Simulation summary

PET-OMat-S (machine-learned potential) run on Cu2ZnSnS4 (P-42c) finished: energy relative to the I-4 structure = 0.12 meV/atom